With transition-state theory on HSE06-D3(BJ)//r2SCAN+rVV10, we obtain for the reaction OH* + AcOH → OAc* + H2O (AcOH = acetic acid) on Cu2O(100) with 5.6 bridging OH per nm² (a model of copper's native oxide) (1.43 nm² cell, gas at 10 Pa) (remark: not checked against measurements) a log10 of the first-order rate constant for desorption of the gaseous product in s⁻¹ at 250 °C of 12.8.

With transition-state theory on r2SCAN+rVV10, we obtain for the reaction Hf(NEtMe)4 → C12H31HfN4* + H* (by C-H scission; Hf(NEtMe)4 = tetrakis(ethylmethylamido)hafnium) on bare Pt(111) (1.07 nm² cell, gas at 10 Pa) (remark: this method missed its lab check on sticking probabilities; crowded by its periodic images; its electronic state is in doubt; with estimated vibrations) an Arrhenius E$_{a}$ of the reaction from the adsorbed state at 250 °C of 0.63 eV, a log₁₀ of the Arrhenius prefactor for the surface reaction starting from the adsorbed state, in s⁻¹, at 250 °C of 13.1, a log k (base 10, k in s⁻¹) for the surface reaction from the adsorbed state at 250 °C of 7.1, a decadic logarithm of the reverse reaction rate constant, k in s⁻¹, at 250 °C of 5.0 and a log10 of the reactive sticking coefficient at 250 °C of 0.0.